DFT results

tetragonal NbPt6Zn [#123] was studied in PBEsol, where its ΔH_f equals -0.58 eV/atom.
CoPtNiSi3 [Pmm2] was studied in HSE06 (remark: doubtful: it includes the strain energy of another functional's geometry), where its ΔH_f equals -0.26 eV/atom.
Within r2SCAN, cubic Mn7Pb [#225] is found to have a ΔH_f of 0.22 eV/atom.
cubic Si3Bi4 [#215] was studied in WC, where its ΔH_f equals 0.31 eV/atom.
monoclinic Mo2VS6 [#12] was studied in rev-vdW-DF2, where its ΔH_f equals -0.89 eV/atom.
tetragonal TaAlN [#129] was studied in LAK, where its ΔH_f equals -0.63 eV/atom.
Within PBEsol, Sc2OsAu [P4/mmm] is found to have a ΔH_f of -0.67 eV/atom.
monoclinic ordered Al0.25Ga0.75SCl [#8] was studied in LDA, where its ΔH_f equals -1.11 eV/atom.
Within optPBE-vdW, cubic YAgCuPb [#216] is found to have a ΔH_f of -0.22 eV/atom.
Within MACE-MPA-0 (machine-learned potential), trigonal Y2Pt3PdGa2 [#156] is found to have a ΔH_f of -1.05 eV/atom.
trigonal Ca3Sc3Sn2TaO14 [#150] was studied in MACE-MPA-0 (machine-learned potential), where its ΔH_f equals -2.91 eV/atom.
Within PBEsol, hexagonal CrV2WN4 [#187] is found to have a ΔH_f of -0.98 eV/atom.
Within PET-OMat-S (machine-learned potential), monoclinic CdSnSTe [#8] is found to have a ΔH_f of -0.35 eV/atom.
Within PBEsol, Hf2Ir2Co2InSi [P-4m2] is found to have a ΔH_f of -0.47 eV/atom.
rhombohedral Cs2LuScS4 [#166] was studied in r2SCAN, where its ΔH_f equals -2.05 eV/atom.
Within PET-OMat-S (machine-learned potential), inverse Heusler Ti2FeGa [F-43m] is found to have a ΔH_f of -0.24 eV/atom.